We ran r2SCAN meta-GGA on interstitial O at the 30° Shockley partial in Si (Fd-3m) (Burgers vector 1/6⟨112⟩, line along ⟨110⟩, glide plane (111), core structure: glide set, with its core atoms paired along the line, one defect per 15.4 Å of line) and found that its nearest-neighbor distance of O at the dislocation core, charge state 0 is 1.64 Å, its net atomic charge of O at the dislocation core from Löwdin population analysis, charge state 0 is -0.80 e, its distance r from the core center, most stable site, charge state 0 is 2.7 Å and its excess Voronoi volume of its most stable site in the clean dislocation core, for charge state 0 is 4.7 %.